DFT results

cyclo-CH(CH2CH3)CH2CH2CH2CH2 adsorption structure on Ir(111) by rev-vdW-DF2 => vibrational zero-point energy change accompanying adsorption -0.11 eV, Bader charge on the adsorbate (net) 0.09 e, work function shift on adsorption at 1 adsorbate per 1.03 nm² -0.93 eV, top harmonic vibrational frequency of the adsorbed species 3015 cm⁻¹
SiHCl3 adsorbed on the Ru(0001) surface by rev-vdW-DF2 (remark: some starts fell apart, so it may be short-lived) => vibrational zero-point energy change accompanying adsorption 0 eV, Bader charge on the adsorbate (net) -0.01 e, work function shift on adsorption at 1 adsorbate per 1.02 nm² -1.26 eV, top harmonic vibrational frequency of the adsorbed species 2215 cm⁻¹
CH2CCH2 adsorbed on Al/Ir-terminated IrAl(110) by rev-vdW-DF2 => vibrational zero-point energy change accompanying adsorption 0.09 eV, Bader charge on the adsorbate (net) -0.85 e, work function shift on adsorption at 1 adsorbate per 1.02 nm² -0.33 eV, top harmonic vibrational frequency of the adsorbed species 3014 cm⁻¹
CH3C(CH2)OH adsorbed on Co/Si-terminated CoSi2(110) by rev-vdW-DF2 => vibrational zero-point energy change accompanying adsorption 0.02 eV, Bader charge on the adsorbate (net) -1.18 e, work function shift on adsorption at 1 adsorbate per 1.21 nm² -0.46 eV, top harmonic vibrational frequency of the adsorbed species 3402 cm⁻¹
atomic F adsorbed on Rh(211) by rev-vdW-DF2 => vibrational zero-point energy change accompanying adsorption 0.04 eV, Bader charge on the adsorbate (net) -0.60 e, work function shift on adsorption at 1 adsorbate per 1.07 nm² 0.34 eV, top harmonic vibrational frequency of the adsorbed species 379 cm⁻¹
RhCl3 adsorbed on Al/Rh-terminated RhAl(110) by rev-vdW-DF2 (remark: some starts fell apart, so it may be short-lived) => vibrational zero-point energy change accompanying adsorption 0.02 eV, Bader charge on the adsorbate (net) -1.73 e, work function shift on adsorption at 1 adsorbate per 1.01 nm² 0.26 eV, top harmonic vibrational frequency of the adsorbed species 271 cm⁻¹
adsorbed SiH2F2 on the Si termination of C49-TiSi2(021) (indexed with a < c < b) by rev-vdW-DF2 (remark: some starts fell apart, so it may be short-lived) => vibrational zero-point energy change accompanying adsorption 0.01 eV, Bader charge on the adsorbate (net) -0.18 e, work function shift on adsorption at 1 adsorbate per 1.36 nm² 0.24 eV, top harmonic vibrational frequency of the adsorbed species 2215 cm⁻¹
I2 adsorbate on Al-terminated γ-TiAl (110) by rev-vdW-DF2 => vibrational zero-point energy change accompanying adsorption 0.01 eV, Bader charge on the adsorbate (net) -0.84 e, work function shift on adsorption at 1 adsorbate per 1.37 nm² 1.29 eV, top harmonic vibrational frequency of the adsorbed species 121 cm⁻¹